Simulation summary

gas-phase dissociative ionization e⁻ + TiCp(OH)2 → TiCp(OH) + OH⁺ + 2 e⁻ / B2GP-PLYP-D3(BJ)//ωB97X-D3(BJ) (remark: not checked against measurements) / E_th (thermochemical, 0 K) 17.79 eV
gaseous Ru(EtCp)(CO), name: carbonyl(ethylcyclopentadienyl)ruthenium / binary-encounter-Bethe (BEB) theory on Hartree-Fock orbitals with an ωB97M-V threshold (remark: not checked against measurements; Hartree-Fock's electronic state may differ from DFT's) / Maxwellian electron-impact ionization rate coefficient at T_e = 2 eV 1.2e-15 m³/s / Maxwellian electron-impact ionization rate coefficient at T_e = 3 eV 6.7e-15 m³/s / Maxwellian electron-impact ionization rate coefficient at T_e = 5 eV 3.6e-14 m³/s / Maxwellian electron-impact ionization rate coefficient at T_e = 10 eV 1.7e-13 m³/s
amorphous phase of In-Ga-Zn-O with 2:3:1 cation stoichiometry, Zn atom (bonded to 5 O; to 4 O without the defect; 3.56 Å from the defect) at interstitial H (charge -1; as a hydroxyl; nearest metals Ga at 2.4 Å, In at 2.6 Å, Ga at 2.6 Å, In at 3.0 Å and Zn at 3.1 Å) / HSE06 on r2SCAN geometries (remark: such values missed their lab check; a learned potential made the glass; metals trap two of the electrons, and in HSE06 such forms are almost never as stable as charge +1) / ⁶⁷Zn C_Q 14.7 MHz
vapor-phase reaction of the amidinate Ir(Me-amd)(CO)₂ with NH₃ yielding IrH(Me-amd)(NH₂)(CO)₂, Me-amd: N,N'-dimethylacetamidinate / ωB97M-V//ωB97X-D3(BJ) (remark: this method missed its lab check on transition metals' reaction enthalpies) / H(products) − H(reactants) at 298 K 37.0 kJ/mol / ΔG_rxn (100 °C, 1 bar) 98.3 kJ/mol / ΔG_rxn (200 °C, 1 bar) 114.2 kJ/mol / ΔG_rxn (300 °C, 1 bar) 129.9 kJ/mol / ΔG_rxn (400 °C, 1 bar) 145.2 kJ/mol